Relaxed structures from a DFT study of the reaction Ni(CH2CHCH2)(Cp)* → Ni(CH2CHCH)(Cp)* + H* on Si-terminated NiSi2(111) precovered with 5.2 CH2CHCH2 per nm²

They can include metastable forms and reference structures, such as a clean host or a free molecule. Learned potentials proposed many of the starting structures, and made any amorphous part.

A slab (C18H30Ni36Si72), relaxed in rev-vdW-DF2 with the first 54 atoms held:
156
Lattice="11.5344 0 0 -5.7672 9.9891 0 0 0 32.5" pbc="T T F"
Si 0 2.22 6
Si 3.845 2.22 6
Si 7.69 2.22 6
Si -1.922 5.55 6
Si 1.922 5.55 6
Si 5.767 5.55 6
Si -3.845 8.879 6
Si 0 8.879 6
Si 3.845 8.879 6
Ni 1.922 1.11 6.785
Ni 5.767 1.11 6.785
Ni 9.612 1.11 6.785
Ni 0 4.44 6.785
Ni 3.845 4.44 6.785
Ni 7.69 4.44 6.785
Ni -1.922 7.769 6.785
Ni 1.922 7.769 6.785
Ni 5.767 7.769 6.785
Si 0 0 7.57
Si 3.845 0 7.57
Si 7.69 0 7.57
Si -1.922 3.33 7.57
Si 1.922 3.33 7.57
Si 5.767 3.33 7.57
Si -3.845 6.659 7.57
Si 0 6.659 7.57
Si 3.845 6.659 7.57
Si 1.922 1.11 9.139
Si 5.767 1.11 9.139
Si 9.612 1.11 9.139
Si 0 4.44 9.139
Si 3.845 4.44 9.139
Si 7.69 4.44 9.139
Si -1.922 7.769 9.139
Si 1.922 7.769 9.139
Si 5.767 7.769 9.139
Ni 0 0 9.924
Ni 3.845 0 9.924
Ni 7.69 0 9.924
Ni -1.922 3.33 9.924
Ni 1.922 3.33 9.924
Ni 5.767 3.33 9.924
Ni -3.845 6.659 9.924
Ni 0 6.659 9.924
Ni 3.845 6.659 9.924
Si 0 2.22 10.709
Si 3.845 2.22 10.709
Si 7.69 2.22 10.709
Si -1.922 5.55 10.709
Si 1.922 5.55 10.709
Si 5.767 5.55 10.709
Si -3.845 8.879 10.709
Si 0 8.879 10.709
Si 3.845 8.879 10.709
Si -1.885 3.322 12.284
Si 1.977 3.325 12.296
Si 5.791 3.305 12.299
Si 0.034 6.65 12.305
Si 3.873 6.63 12.291
Si 7.705 6.626 12.294
Si -5.724 9.967 12.274
Si -1.894 9.968 12.301
Si 1.943 9.969 12.286
Ni 0.058 2.207 13.011
Ni 7.728 2.201 13.018
Ni -1.893 5.536 13.029
Ni -3.823 8.843 13.032
Ni 3.881 8.852 13.005
Ni 3.882 2.198 13.055
Ni 1.964 5.539 13.062
Ni 5.773 5.509 13.066
Ni 0.035 8.87 13.059
Si 9.662 1.087 13.724
Si 1.98 1.083 13.805
Si 0.033 4.421 13.799
Si 7.713 4.428 13.833
Si 5.794 7.716 13.809
Si -1.893 7.754 13.809
Si 1.966 7.76 13.825
Si 5.799 1.109 13.873
Si 3.866 4.396 13.925
Si 0.108 2.189 15.417
Si 7.81 2.19 15.389
Si 3.914 8.872 15.407
Si -1.866 5.536 15.496
Si 1.955 5.566 15.519
Si -3.798 8.806 15.468
Si 0.052 8.901 15.537
Si 3.945 2.206 15.593
Si 5.789 5.429 15.562
Ni 2.007 1.03 16.043
Ni 9.735 1.087 15.953
Ni 0.041 4.418 16.045
Ni 5.898 1.139 16.149
Ni 7.775 4.387 16.091
Ni 5.792 7.705 16.05
Ni -1.856 7.75 16.052
Ni 1.992 7.802 16.082
Ni 3.787 4.396 16.234
Si 7.831 0.018 16.899
Si -1.835 3.272 16.868
Si -3.787 6.624 16.935
Si 0.057 6.661 16.922
Si 3.892 6.684 16.908
Si -5.708 9.93 16.857
Si 3.939 0.001 16.957
Si 1.841 3.231 16.963
Si 6.668 2.862 17.59
C 4.245 4.464 18.28
C 8.104 0.572 18.716
C 9.371 2.819 18.698
H 3.528 3.76 18.696
C 5.607 3.98 18.71
C 3.872 5.891 18.656
H 0.728 1.987 18.752
C 8.011 2.107 18.831
C 1.598 2.664 18.822
C 0.156 6.468 18.834
C 7.402 6.994 18.812
H 6.283 4.818 18.916
H 0.66 5.491 18.935
H 6.321 6.795 18.882
H -4.039 8.086 18.915
C -1.899 9.779 18.885
H 2.473 2.009 18.969
H 2.834 5.95 19.009
H -1.437 8.784 19.017
H 9.075 0.185 19.078
H 10.19 2.183 19.071
H -0.86 6.317 19.235
H 1.848 7.838 19.162
H -2.963 9.687 19.158
H 7.318 0.092 19.318
H -2.138 3.754 19.279
H 4.513 6.363 19.42
H 5.586 1.002 19.518
C 0.907 7.497 19.609
H 5.502 3.429 19.664
C 4.551 0.763 19.777
H 7.606 2.343 19.836
H 8.154 5.191 19.84
C -3.422 6.283 19.909
C 1.475 3.562 20.009
H 2.268 4.3 20.164
C 0.543 8 20.795
C 4.014 1.325 20.866
H -0.29 2.755 20.889
C 0.522 3.482 20.946
C -2.889 6.868 20.987
H -2.908 7.953 21.122
H 2.984 1.123 21.174
H -0.386 7.706 21.284
H 1.166 8.731 21.314
H 4.584 2.013 21.494
H 0.529 4.151 21.808
H -2.416 6.277 21.774
